Zn4SiGe3N8 (P1) by PBE → longitudinal speed of sound in a polycrystal 6.938 km/s, transverse speed of sound in a polycrystal 3.810 km/s, elastic Debye temperature 551.7 K
HfZr2CN2 (P3m1), vanadium at the Zr position (next to 6 N), 1 in 8 by PBEsol (remark: doubtful: the run may have ended in a false, metastable or unconverged electronic or spin state) → substitution energy 2.3 eV
AgSe, slab cut parallel to the (110) plane, about 10 Å thick, with S for the outermost Se by r2SCAN+SOC → theoretical band gap 0.0 eV
MnFePdNi (Pmm2) by PBEsol → volume 13 Å³ per atom
(10-10)-oriented Ti2Ga surface (P6_3/mmc), 3.9 Å film by PBEsol → surface energy 2.3 J/m²
Zn2Hg2S2TeSe (Pm) by r²SCAN → theoretical band gap 0.2 eV
beta-K2SO4-type Ba2SiO4, Pb at the Ba position (Pb_Ba) (20-fold site), 1 in 8 by PBEsol → lattice constant a 7.473 Å, lattice constant b 5.720 Å, lattice constant c 10.37 Å, mean distance from the doped site to its nearest neighbour 2.376 Å, change in volume per atom 0.447 %
(001)-oriented δ-HfN surface, 13.6 Å film by rev-vdW-DF2 → density of states within about 0.2 eV of the Fermi level 0.301 states/eV per atom
Nb2HfO6 (P42/mnm), neutral Hf vacancy, 36-atom cell by r²SCAN → mean outward shift of the defect site's first shell of neighbours 0.145 Å, largest shift of a host atom 0.410 Å
WN (P6_3mc), B at the N position (B_N), 1 in 18 by PBEsol → density of states within about 0.4 eV of the Fermi level 0.565 states/eV per atom
HfC, slab cut parallel to the (001) plane, about 12 Å thick, with Nb for the outermost Hf by LDA → work function 4.0 eV
AgCuAl3 (P3m1), neutral missing Al atom (V_Al) (12-fold site), 30-atom cell by PBEsol → density of states within about 0.4 eV of the Fermi level 0.290 states/eV per atom
(110)-oriented tetragonal CrB surface, 5.1 Å film by PBEsol (remark: doubtful) → surface energy 3.4 J/m²
Sn3S2Se4 (R3), free-standing 2D crystal, 1 layer by PET-OMat-S+D3(BJ) (machine-learned potential) → formation energy -0.3 eV per atom
AuTlI4 (P2_1/c), free-standing 2D crystal, 1 layer by rev-vdW-DF2 → cleavage energy 0.2 J/m²
Co2Ni3Si10 (C2/m), neutral native Si interstitial (Si_i), 45-atom cell, from the pure elements by PBE → formation energy 3.7 eV
(100)-oriented LaRhSi3 surface (I4mm), 8.6 Å film by PBE → density of states within about 0.2 eV of the Fermi level 0.466 states/eV per atom
CoCu (P-6m2) by PBE → density of states within about 0.2 eV of the Fermi level 0.981 states/eV per atom, mean Fermi velocity 3.279 10⁵ m/s, spin polarisation near the Fermi level -65.77 %, largest spin moment on one atom 1.608 μB
CdHgSTe (Cm) by PBEsol → theoretical band gap 0.0 eV
Mg3CdZn2O6 (P3m1), neutral Cd-on-Mg antisite (site 1 of 3), 36-atom cell by PBE → theoretical widest gap near the Fermi level 0.608 eV, theoretical gap between filled and empty levels 0.608 eV
(10-10)-oriented TiSe surface (P6_3/mmc), 11.6 Å film by LDA (remark: doubtful: it includes the strain energy of another functional's geometry) → surface energy 1.2 J/m²
zinc-blende AlAs (F-43m) by r²SCAN → theoretical band gap 1.9 eV [lab value: band gap = 2.23 eV]
PbSn3O4 (Amm2), sheet, 2 layers by LDA (remark: doubtful) → electron affinity 4.1 eV
orthorhombic CaCl2 (Pnnm), (010) surface, 16.2 Å film by r²SCAN → ionization potential 8.1 eV